a dielectric-dependent hybrid + SOC gives the β-Ga1.75In0.25O3/β-Al1.25In0.5Ga0.25O3 heterojunction on a (010) β-Ga2O3 substrate a conduction-band offset (second layer minus the first layer) of 0.631 eV, a calculated E_g(first layer) of 4.85 eV and a calculated E_g(second layer) of 5.59 eV.

HSE06 + SOC gives the In0.1875Al0.0625Ga0.75As/In0.125Al0.1875Ga0.6875As0.75Sb0.25 heterojunction on a (001) GaAs substrate a conduction-band offset (second layer minus the first layer) of 0.236 eV, a valence-band offset (first layer minus the second layer) of -0.294 eV, a calculated E_g(first layer) of 1.12 eV and a calculated E_g(second layer) of 1.06 eV.

HSE06 + SOC predicts that the Ga0.1875In0.8125As/In0.8125Ga0.1875As0.875Sb0.125 heterojunction on a (001) In0.875Al0.125As substrate has a conduction-band offset (second layer minus the first layer) of 0.000528 eV, a valence-band offset (first layer minus the second layer) of -0.132 eV, a calculated E_g(first layer) of 0.351 eV and a calculated E_g(second layer) of 0.219 eV.

HSE06 + SOC gives the In0.25Ga0.75As0.125P0.875/Al0.8125Ga0.1875As0.125P0.875 heterojunction on a (001) GaP substrate a conduction-band offset (second layer minus the first layer) of -0.412 eV, a valence-band offset (first layer minus the second layer) of 0.589 eV, a calculated E_g(first layer) of 1.91 eV and a calculated E_g(second layer) of 2.09 eV.

HSE06 + SOC gives the Ga0.6875In0.3125P/GaAs heterojunction on a (001) AlAs substrate a conduction-band offset (second layer minus the first layer) of -0.268 eV, a valence-band offset (first layer minus the second layer) of -0.385 eV, a calculated E_g(first layer) of 1.92 eV and a calculated E_g(second layer) of 1.27 eV.

HSE06 + SOC gives the AlSb0.5625As0.4375/InP heterojunction on a (001) In0.5Al0.5As substrate a conduction-band offset (second layer minus the first layer) of -0.592 eV, a valence-band offset (first layer minus the second layer) of 0.517 eV, a calculated E_g(first layer) of 1.46 eV and a calculated E_g(second layer) of 1.39 eV.

HSE06 + SOC gives the Ga0.875In0.125As/Al0.1875Ga0.8125As0.1875P0.8125 heterojunction on a (001) GaAs substrate a conduction-band offset (second layer minus the first layer) of 0.226 eV, a valence-band offset (first layer minus the second layer) of 0.393 eV, a calculated E_g(first layer) of 1.09 eV and a calculated E_g(second layer) of 1.71 eV.

HSE06 + SOC predicts that the Al0.25Ga0.75As0.125P0.875/GaP0.75As0.25 heterojunction on a (001) GaP substrate has a conduction-band offset (second layer minus the first layer) of 0.135 eV, a valence-band offset (first layer minus the second layer) of -0.252 eV, a calculated E_g(first layer) of 2.10 eV and a calculated E_g(second layer) of 1.99 eV.

HSE06 + SOC predicts that Si0.96875Ge0.03125/Ge on Si0.5Ge0.5(001) has a conduction-band offset (second layer minus the first layer) of 0.653 eV, a valence-band offset (first layer minus the second layer) of -0.773 eV, a calculated E_g(first layer) of 0.801 eV and a calculated E_g(second layer) of 0.681 eV.

HSE06 + SOC gives GaN/Al0.5625Ga0.4375N on GaN(10−10) a conduction-band offset (second layer minus the first layer) of 0.554 eV, a calculated E_g(first layer) of 3.22 eV and a calculated E_g(second layer) of 4.12 eV.

HSE06 + SOC predicts that the MgTe/Zn0.625Cd0.375Se0.0625Te0.9375 heterojunction on a (001) Zn0.5Mg0.5Te substrate has a conduction-band offset (second layer minus the first layer) of -0.801 eV, a valence-band offset (first layer minus the second layer) of -0.697 eV, a calculated E_g(first layer) of 3.01 eV and a calculated E_g(second layer) of 1.51 eV.

HSE06 + SOC predicts that InAs/In0.25Al0.125Ga0.625As on In0.625Al0.375As(001) has a conduction-band offset (second layer minus the first layer) of 0.337 eV, a valence-band offset (first layer minus the second layer) of 0.0463 eV, a calculated E_g(first layer) of 0.319 eV and a calculated E_g(second layer) of 0.702 eV.

HSE06 + SOC predicts that the Ga0.75Al0.25Sb/GaSb heterojunction on a (001) GaSb substrate has a conduction-band offset (second layer minus the first layer) of -0.178 eV, a valence-band offset (first layer minus the second layer) of -0.113 eV, a calculated E_g(first layer) of 0.880 eV and a calculated E_g(second layer) of 0.589 eV.

HSE06 + SOC gives the GaSb0.8125As0.1875/GaSb heterojunction on a (001) GaSb substrate a conduction-band offset (second layer minus the first layer) of 0.244 eV, a valence-band offset (first layer minus the second layer) of -0.0259 eV, a calculated E_g(first layer) of 0.371 eV and a calculated E_g(second layer) of 0.589 eV.

HSE06 + SOC predicts that the Al0.6875In0.3125N/AlN heterojunction on a (0001) Al0.0625Ga0.9375N substrate has a conduction-band offset (second layer minus the first layer) of 1.64 eV, a calculated E_g(first layer) of 2.90 eV and a calculated E_g(second layer) of 5.11 eV.

HSE06 + SOC gives Cd0.125Mg0.875Se0.1875Te0.8125/CdSe0.4375Te0.5625 on MgSe0.1875Te0.8125(001) a conduction-band offset (second layer minus the first layer) of -1.10 eV, a valence-band offset (first layer minus the second layer) of -0.400 eV, a calculated E_g(first layer) of 2.66 eV and a calculated E_g(second layer) of 1.16 eV.